Simulation summary

a-Al2O3 with an OH site density of 7.2 sites/nm², MoO2Br2 adsorbed on a full inhibitor layer of bis(dimethylamino)dimethylsilane (bound by SiMe2(NMe2)2 + H* → SiC4H12N* + C2H7N; 1.8 per nm²), 1.11 nm² supercell | transition-state theory on r2SCAN+rVV10 (remark: not checked against measurements; one patch of a glass that a learned potential made; the slab has a lower form; with estimated vibrations) | activation energy of non-dissociative desorption at 400 °C (Arrhenius): 1.25 eV | log10 of the pre-exponential for desorption of the adsorbed molecule without reaction, in s⁻¹, at 400 °C: 17.6 | log10 k_des (k_des in s⁻¹) for desorption of the intact molecule at 250 °C: 5.5 | log10 k_des (k_des in s⁻¹) for desorption of the intact molecule at 400 °C: 8.2 | log10 k_des (k_des in s⁻¹) for desorption of the intact molecule at 550 °C: 9.9
amorphous Si3N4 with 4.3 NH2 and 4.3 NH per nm², H2O adsorbed on a full inhibitor layer of acetic acid (bound by AcOH + NH2* → C2H3O2* + NH3; 4.3 per nm²), 1.16 nm² cell | transition-state theory on ωB97M-V//r2SCAN+rVV10 (remark: r2SCAN+rVV10 missed its lab check on layers' densities and losses; one patch of a glass that a learned potential made; the slab has a lower form) | activation energy of non-dissociative desorption at 250 °C (Arrhenius): 0.49 eV | log10 k_des (k_des in s⁻¹) for desorption of the intact molecule at 150 °C: 10.0 | log10 k_des (k_des in s⁻¹) for desorption of the intact molecule at 250 °C: 11.1 | log10 k_des (k_des in s⁻¹) for desorption of the intact molecule at 350 °C: 11.9 | log10 k_des (k_des in s⁻¹) for desorption of the intact molecule at 450 °C: 12.4
amorphous SiO2 with 4.1 OH per nm², GeCl4 adsorbed, 1.45 nm² cell | transition-state theory on r2SCAN+rVV10 (remark: not checked against measurements; one patch of a glass that a learned potential made; the reference surface relaxed to a lower form; the slab has a lower form) | activation energy of non-dissociative desorption at 250 °C (Arrhenius): 0.50 eV | log10 of the pre-exponential for desorption of the adsorbed molecule without reaction, in s⁻¹, at 250 °C: 15.9 | log10 k_des (k_des in s⁻¹) for desorption of the intact molecule at 150 °C: 10.0 | log10 k_des (k_des in s⁻¹) for desorption of the intact molecule at 250 °C: 11.1 | log10 k_des (k_des in s⁻¹) for desorption of the intact molecule at 350 °C: 11.9 | log10 k_des (k_des in s⁻¹) for desorption of the intact molecule at 450 °C: 12.4
bare Ru(0001), pentakis(dimethylamido)tantalum adsorbed on a full inhibitor layer of (dimethylamino)trimethylsilane (bound by SiMe3(NMe2) → SiC5H14N* + ½ H2; 1.9 per nm²), less one molecule per cell,, 1.57 nm² cell | transition-state theory on r2SCAN+rVV10 (remark: not checked against measurements; with estimated vibrations) | activation energy of non-dissociative desorption at 250 °C (Arrhenius): 1.35 eV | log10 of the pre-exponential for desorption of the adsorbed molecule without reaction, in s⁻¹, at 250 °C: 19.6 | log10 k_des (k_des in s⁻¹) for desorption of the intact molecule at 150 °C: 3.5 | log10 k_des (k_des in s⁻¹) for desorption of the intact molecule at 250 °C: 6.6 | log10 k_des (k_des in s⁻¹) for desorption of the intact molecule at 350 °C: 8.7
clean W(110), pinacolborane adsorbed, 1.13 nm² supercell | transition-state theory on r2SCAN+rVV10 | activation energy of non-dissociative desorption at 250 °C (Arrhenius): 2.27 eV | log10 of the pre-exponential for desorption of the adsorbed molecule without reaction, in s⁻¹, at 250 °C: 17.7 | log10 k_des (k_des in s⁻¹) for desorption of the intact molecule at 150 °C: -9.3 | log10 k_des (k_des in s⁻¹) for desorption of the intact molecule at 250 °C: -4.1 | log10 k_des (k_des in s⁻¹) for desorption of the intact molecule at 350 °C: -0.6 | log10 k_des (k_des in s⁻¹) for desorption of the intact molecule at 450 °C: 1.9
a-HfO2 with an OH site density of 6.7 sites/nm², H2O adsorbed on a full inhibitor layer of (diethylamino)trimethylsilane (bound by SiMe3(NEt2) + H* → SiC3H9* + C4H11N; 2.5 per nm²), 1.19 nm² supercell | transition-state theory on HSE06-D3(BJ)//r2SCAN+rVV10 (remark: r2SCAN+rVV10 missed its lab check on layers' densities and losses; one patch of a glass that a learned potential made) | activation energy of non-dissociative desorption at 250 °C (Arrhenius): 0.68 eV | log10 k_des (k_des in s⁻¹) for desorption of the intact molecule at 150 °C: 7.8 | log10 k_des (k_des in s⁻¹) for desorption of the intact molecule at 250 °C: 9.3 | log10 k_des (k_des in s⁻¹) for desorption of the intact molecule at 350 °C: 10.4 | log10 k_des (k_des in s⁻¹) for desorption of the intact molecule at 450 °C: 11.1
clean Mo(110), Mo(CO)6 adsorbed on a full inhibitor layer of methanesulfonic acid (bound by MeSO3H → CH3SO3* + ½ H2; 5.9 per nm²), 1.54 nm² supercell | transition-state theory on r2SCAN+rVV10 (remark: not checked against measurements; with estimated vibrations) | activation energy of non-dissociative desorption at 250 °C (Arrhenius): 0.38 eV | log10 of the pre-exponential for desorption of the adsorbed molecule without reaction, in s⁻¹, at 250 °C: 16.4 | log10 k_des (k_des in s⁻¹) for desorption of the intact molecule at 150 °C: 11.9 | log10 k_des (k_des in s⁻¹) for desorption of the intact molecule at 250 °C: 12.8